First-principles data

compound & space group & case & functional & surface energy σ [J/m2] \\
\hline
CuNi$_3$SbSn$_2$ & Cm & (010)-oriented surface, 6.0 Å film & SevenNet-l3i5 (machine-learned potential) & 1.03 \\
ordered Hg$_{0.75}$Zn$_{0.25}$Te & R3m & (11$\bar{2}$0)-oriented surface, 11.3 Å film & PBEsol & 0.18 \\